Computed values

formula; space group; case; method; remark; result
tantalum nitride (Ta2N); No. 162; platinum on the nitrogen site, the lowest of the inequivalent sites; r²SCAN; -; "partial charge on platinum from Bader analysis -2.02 e; local magnetic moment on Pt 0 Bohr magnetons; V_rel 22.0 Å^3; d_min(Pt-Ta) 2.48 Å; d_min(Pt-N) 3.16 Å"
platinum interstitial in amorphous Ru50Ta50; -; relaxed from the largest voids, mean over sites; r²SCAN; a learned potential made the glass; "Pt Bader charge at the local minimum -1.34 e; volume enclosed by the zero-flux surfaces around Pt at its equilibrium site 19.5 Å^3; Pt magmom, relaxed site 0 Bohr magnetons; minimum interatomic distance to Pt at its resting site 2.56 Å"
pristine platinum (111) substrate; -; "surface Pt atom (bonded to H and 9 Pt; 0.2 Å above the adsorbate-free surface's top heavy atom) beside reacted HCl (split into Cl (on Pt) and H (on Pt)), coverage 0.94 per nm²"; r2SCAN on r2SCAN+rVV10 geometries; other products may be lower; "Bader charge on Pt in the ground state -0.04 e; QTAIM charge of Pt in the presence of the core hole, including the hole's charge -0.03 e"